TaNb2W3 (Amm2) by DFT-r2SCAN -> N(E) within ~0.2 eV of E_F 0.673 states/eV per atom, directionally averaged resistivity–mean free path product 7.660 10⁻¹⁶ Ω m²
PbZn4S4Te (R3m) by B1WC -> computed VBM–CBM gap 0.81 eV
MgScCu4 (F-43m) by DFT-HSE06 -> volume 14.8 Å³/atom
vacancy-ordered double perovskite Cs2ZrBr6 by DFT (LDA) (remark: doubtful) -> average electron effective mass 1.23 m0
Hf3ScTi4Sb4 (I4mm) by v2-sregTM -> N(E) within ~0.4 eV of E_F 0.652 states/eV per atom
ScW (P4/nmm) by DFT-HSE06 -> volume 19.8 Å³/atom
BeZn4Se5 (I-4) by DFT-PBEsol -> frequency of the lowest Γ-point optical mode (negative values denote imaginary frequencies) 79.51 cm⁻¹, average electronic part of the relative permittivity 7.104, lattice thermal conductivity κ_⊥ (normal to c) at 300 K 13.50 W/m-K, isotropically averaged refractive index n(λ → ∞) 2.665
Ag2CdGeS4 (I-42m) by PET-MAD-S 1.6+D3(BJ) (machine-learned potential) -> volume 22.6 Å³/atom
SrMgNBr (R-3m) by DFT-r2SCAN -> volume 19.6 Å³/atom
GeZr2S3Se3 (P3m1), +1.5% biaxial strain in the (10-10) plane by HISS -> computed VBM–CBM gap 0.74 eV
TiV2Ga3 (Cmmm), +2.4% uniaxial strain along [010], other dimensions held by DFT-r2SCAN -> frequency of the lowest Γ-point optical mode (negative values denote imaginary frequencies) 166.5 cm⁻¹
SnGeSi4 (P3m1) by DFT-r2SCAN -> frequency of the lowest Γ-point optical mode (negative values denote imaginary frequencies) 42.42 cm⁻¹